Calculated properties

According to HSE, N replacing O near the interface of an amorphous Al2O3 layer on amorphous InGa3Zn2O8 (0.2 Å into the amorphous InGa3Zn2O8 from interface 1, at a site bonded to 1 Al + 1 Ga + 1 Zn) (remark: one site in one model; a metastable level; the glass itself may hold the carrier; includes a wider rearrangement of the stack; not converged with the cell's size; this method missed its lab check; includes rebonding) has a vertical trap level E_T − E_V(a-InGa3Zn2O8) for charge +1 → +2 of 0.11 eV, a lattice relaxation energy following the vertical +1 → +2 transition of 2.32 eV and a configuration coordinate displacement ΔQ for the +2/+1 transition of 19.5 amu^½ Å.